According to r2SCAN+rVV10, K3Bi2ScSe6 (No. 12) has an electron density of states mass of 1.0 m_e, an effective density of conduction states at 300 K of 2.5e+19 per cm³, a distance to the next conduction band of 0.60 eV, a hole mass of 0.71 m_e, a hole density of states mass of 4.8 m_e and an effective density of valence states at 300 K of 2.6e+20 per cm³.
According to r2SCAN+rVV10, TlPaS3 (No. 148) has an electron density of states mass of 5.4 m_e, an effective density of conduction states at 300 K of 3.1e+20 per cm³, a distance to the next conduction band of 0.03 eV, a hole mass of 0.84 m_e, a hole density of states mass of 0.84 m_e and an effective density of valence states at 300 K of 1.9e+19 per cm³.
At the r2SCAN+U level, K3Sr2UO6 (No. 12) shows an electron density of states mass of 6.5 m_e, an effective density of conduction states at 300 K of 4.2e+20 per cm³, a distance to the next conduction band of its spin of 0.05 eV, a distance to the conduction bottom of the other spin of 0.22 eV, a hole density of states mass of 22 m_e and an effective density of valence states at 300 K of 2.7e+21 per cm³.
According to r2SCAN, Sc4Np4O11 (No. 6) has an electron density of states mass of 2.7 m_e, an effective density of conduction states at 300 K of 1.1e+20 per cm³, a distance to the next conduction band of its spin of 0.20 eV, a hole mass of 1.0 m_e, a hole density of states mass of 1.2 m_e and an effective density of valence states at 300 K of 3.2e+19 per cm³.
According to r2SCAN, YScO3 (No. 194) has an electron density of states mass of 4.1 m_e, an effective density of conduction states at 300 K of 2.1e+20 per cm³, a distance to the next conduction band of 0.00 eV, a hole mass of 1.5 m_e, a hole density of states mass of 2.6 m_e and an effective density of valence states at 300 K of 1e+20 per cm³.
At the r2SCAN+rVV10 level, Y2I3 (No. 12) shows an electron density of states mass of 1.9 m_e, an effective density of conduction states at 300 K of 6.7e+19 per cm³, a distance to the next conduction band of 0.31 eV, a hole mass of 5.3 m_e, a hole density of states mass of 7.3 m_e and an effective density of valence states at 300 K of 5e+20 per cm³.
At the r2SCAN+rVV10 level, Sr5Sb3O (I4/mcm) shows an electron density of states mass of 4.5 m_e, an effective density of conduction states at 300 K of 2.4e+20 per cm³, a distance to the next conduction band of its spin of 0.00 eV, a hole mass of 0.64 m_e, a hole density of states mass of 1.3 m_e and an effective density of valence states at 300 K of 3.8e+19 per cm³.
At the r2SCAN+rVV10 level, RbLi2SbI6 (No. 148) shows an electron density of states mass of 9.1 m_e, an effective density of conduction states at 300 K of 6.9e+20 per cm³, a distance to the next conduction band of 0.00 eV, a hole mass of 2.2 m_e, a hole density of states mass of 9.2 m_e and an effective density of valence states at 300 K of 7e+20 per cm³.
According to r2SCAN+U+rVV10, CsKV2Cl8 (No. 148) has an electron density of states mass of 15 m_e, an effective density of conduction states at 300 K of 1.4e+21 per cm³, a distance to the next conduction band of its spin of 0.00 eV, a distance to the conduction bottom of the other spin of 0.87 eV, a hole mass of 14 m_e and a hole density of states mass of 9.8 m_e.
According to r2SCAN+U, Zn2Mn(PO4)2 (P21/c) has an electron density of states mass of 0.47 m_e, an effective density of conduction states at 300 K of 8.1e+18 per cm³, a distance to the next conduction band of its spin of 1.83 eV, a hole mass of 29 m_e, a hole density of states mass of 17 m_e and an effective density of valence states at 300 K of 1.7e+21 per cm³.
According to r2SCAN+U, Li3Mg2UO6 (No. 12) has an electron density of states mass of 8.1 m_e, an effective density of conduction states at 300 K of 5.7e+20 per cm³, a distance to the next conduction band of its spin of 0.00 eV, a distance to the conduction bottom of the other spin of 0.08 eV, a hole mass of 49 m_e and a hole density of states mass of 18 m_e.
At the r2SCAN+U level, Ge2V2O7 (No. 15) shows an electron density of states mass of 12 m_e, an effective density of conduction states at 300 K of 1.1e+21 per cm³, a distance to the next conduction band of its spin of 0.00 eV, a hole mass of 34 m_e, a hole density of states mass of 25 m_e and an effective density of valence states at 300 K of 3.1e+21 per cm³.
At the r2SCAN+rVV10 level, FrRb2PtO2 (No. 58) shows an electron density of states mass of 8.6 m_e, an effective density of conduction states at 300 K of 6.3e+20 per cm³, a distance to the next conduction band of its spin of 0.00 eV, a hole mass of 9.7 m_e, a hole density of states mass of 11 m_e and an effective density of valence states at 300 K of 8.7e+20 per cm³.
At the r2SCAN level, ZnBeSe2 (No. 8) shows an electron density of states mass of 0.22 m_e, an effective density of conduction states at 300 K of 2.7e+18 per cm³, a distance to the next conduction band of 0.38 eV, a hole mass of 0.50 m_e, a hole density of states mass of 0.84 m_e and an effective density of valence states at 300 K of 1.9e+19 per cm³.
At the r2SCAN+rVV10 level, WMoTe3Se (No. 156) shows an electron density of states mass of 0.94 m_e, an effective density of conduction states at 300 K of 2.3e+19 per cm³, a distance to the next conduction band of 0.71 eV, a hole mass of 0.83 m_e, a hole density of states mass of 1.3 m_e and an effective density of valence states at 300 K of 3.8e+19 per cm³.
According to r2SCAN, CaLuO(BO3) (Pnma) has an electron density of states mass of 0.54 m_e, an effective density of conduction states at 300 K of 1e+19 per cm³, a distance to the next conduction band of 0.37 eV, a hole mass of 3.9 m_e, a hole density of states mass of 7.7 m_e and an effective density of valence states at 300 K of 5.3e+20 per cm³.